Simulation summary

At the CCSD(T)//ωB97X-D3(BJ) level, the O-loss channel forming WF2⁻ in DEA to gaseous WOF2 (remark: not checked against measurements; a ground state's spin is unsure) shows a thermochemical threshold energy at 0 K of 6.45 eV.

At the r²SCAN with semicore states level, an O atom (bonded to 3 In and 1 Zn at 1.98 to 2.22 Å) in a-In–Ga–Zn–O with cation ratio In:Ga:Zn = 5:1:3 (defect-free, melt-quenched sample 3) (remark: such values missed their lab check; a learned potential made the glass) shows a quadrupole coupling C_Q of ¹⁷O of 1.72 MHz.

According to DFT (r2SCAN), rock-salt YS (space group Fm-3m) (remark: not checked against measurements) has a share of the Fermi surface area (open sheets) of 94 % and a share of the Fermi surface area (closed electron pockets) of 6 %.

At the r²SCAN+rVV10 level, the band of the Si-H stretch of SiH bonded to three Si (one mode per cell) at the reacting site before the step Si-H* + HfCl4 → Si-Cl* + HfHCl3 on 2×1-reconstructed (100) face of silicon with one hydrogen atom chemisorbed on every dimer atom (slab model with a cell area of 1.2 nm²) shows a mean length of the stretching bonds of 1.493 Å and a Cartesian force constant between the bond's two atoms (along the bond) of 16.1 eV/Å².

At the r²SCAN+rVV10 level, Mg and Mo co-doped wurtzite GaN (12.5% and 4.17% of cation sites, respectively) (fully relaxed, single Ga40Mg6Mo2N48 SQS) (remark: not checked against measurements) shows a lattice constant a of 3.214 Å and a lattice constant c of 5.189 Å.

At the ωB97M-V//ωB97X-D3(BJ) level, the gas-phase dissociative electron attachment e⁻ + InH2(NHtBu) → InH(NHtBu) + H⁻ (remark: not checked against measurements) shows a thermochemical threshold energy at 0 K of 2.32 eV.

At the ωB97M-V/SMD//B3LYP-D4 level, the aqueous cleavage of the Sn-O bond of Sn(OH)3-OGa(OH)2(H2O) (a cluster model of an oxide of In, Ga, Zn or Sn, such as IGZO or ITO) by F⁻ (3 further explicit waters, etchant at 1 mol/L, a path on which the metal first binds the new group) (remark: this method missed its lab check; the metal has fewer neighbors than in many solids, so may react far more easily than its film; the metal may hold too few waters; ωB97M-V's barriers on metals are below measured ones; forms with a further bridge, which can be much lower, were left out) shows a gas-phase electronic part of the Gibbs energy barrier at 25 °C of 73.4 kJ/mol, a continuum solvation part of the Gibbs energy barrier at 25 °C of -27.5 kJ/mol, a zero-point part of the Gibbs energy barrier at 25 °C of -0.1 kJ/mol, a thermal enthalpy part of the Gibbs energy barrier at 25 °C of -2.2 kJ/mol and an entropic (-TΔS) part of the Gibbs energy barrier at 25 °C of 3.7 kJ/mol.

At the r²SCAN+rVV10 level, the reaction Si-N + H2 → Si-H + H-N of one molecule with one Si-N bond in amorphous SiCN:H dielectric whose H atomic fraction is 39% (represented by Si36N22C28H54) (at one 1.75 Å bond picked for a low transition state, with the attacked Si bonded to 2 N and 2 C, and the leaving N to 1 H and 2 Si at angles of 108° and 115° to the bond, at the transition state) (remark: the glass is a bond-switching model; the highest of 2 saddles; the attacked bond doesn't fully break) shows an imaginary wavenumber with the rest of the glass held still of 622 cm-1, a distance from the attacked Si to the leaving N of 1.83 Å, a distance from the attacked Si to the molecule's attacking H of 2.76 Å, a distance from the molecule's attacking H to the transferred H of 1.16 Å and a distance from the leaving N to the transferred H of 1.18 Å.